Compound & Case & Method & Remark & Longest carbon-nitrogen bond length in the adsorbate [Å] & d(N–N) in the adsorbate [Å] \\
\hline
(CH3)2NNH2 adsorbed on a (111) iridium surface already carrying 3.1 acetylacetonate groups per square nanometer & 1.61 nm² cell, acac: acetylacetonate & rev-vdW-DF2 & the layer has a lower arrangement that the search missed; the search may have missed a lower arrangement of the layer & 1.46 & 1.43 \\